DFT-r2SCAN gives Nb3Ti3Sb2 (R32) a Ti 3d projected DOS at the Fermi level (states/eV per Ti atom) of 1.60, a Nb 4d projected DOS at the Fermi level (states/eV per Nb atom) of 1.12, a Sb 5s projected DOS at the Fermi level (states/eV per Sb atom) of 0.020 and a Sb 5p projected DOS at the Fermi level (states/eV per Sb atom) of 0.15.